Calculations on Mg4TiSnO8 [F-43m] with rigid-ion Morse (force field) yield a lowest optical-branch frequency at the BZ center (negative for an imaginary mode) of 153.9 cm-1. With PBEsol, we obtain for Zr3NbO8 [Amm2] a V/N of 10.9 Å³/atom. With rev-vdW-DF2, we obtain for InBN2 [Pmm2] a calculated band gap of 0.00 eV. With PBEsol, we obtain for TaCo2Al [P4/mmm] an E_form of -0.41 eV atom⁻¹.